Calculated properties

WC (F-43m) by HSE06 hybrid DFT => computed bandgap energy 0.00 eV [experimental value: WC (P-6m2): band gap 0 eV (a metal, no gap)]
ordered LuAs₀.₅Sb₀.₅ (R3̄m, rhombohedral) by HSE06 hybrid DFT => computed bandgap energy 0.00 eV
Ga2Al5P4As3 (R3m), +0.5% biaxial strain in the (10-10) plane by HSE06 hybrid DFT => computed bandgap energy 1.86 eV
Sb₂Si₃S₉ (P6₃/m, hexagonal), -1% isotropic strain within the (0001) plane by HSE06+D3(BJ) => computed bandgap energy 2.85 eV
PbHgBeSe₄ (I4̄, tetragonal) by revM11 => computed bandgap energy 4.81 eV
VPb₂O₄ (I4/mmm, tetragonal), constrained to the Ba₂VO₄ lattice by HSE06 hybrid DFT (remark: doubtful) => computed bandgap energy 1.94 eV
Ag₃NO₃Se (R3c, rhombohedral), under uniaxial strain of +0.5% in the [11̄00] direction by M06-SX => computed bandgap energy 2.17 eV
BaCu2SiSe4 (I222), +1.6% uniaxial strain along [100], other dimensions held by PBEsol+D3 => computed bandgap energy 1.01 eV [experimental value: unstrained BaCu2SiSe4 (trigonal): band gap 2.62 eV (single crystal)]
KCsTeSe (P3m1, trigonal), under uniaxial strain of +2.4% in the [112̄0] direction by PBEsol0 => computed bandgap energy 2.08 eV
MoCuO₄-III (P1̄, triclinic), +2% isotropic strain within the (001) plane by AM05 => computed bandgap energy 0.00 eV
GaNaTe₂ (P4̄m2, tetragonal), -0.5% isotropic strain within the (001) plane by HSE06 hybrid DFT => computed bandgap energy 1.14 eV
SnCa₄GeS₆ (C2/m, monoclinic) by HSE06 hybrid DFT => computed bandgap energy 2.00 eV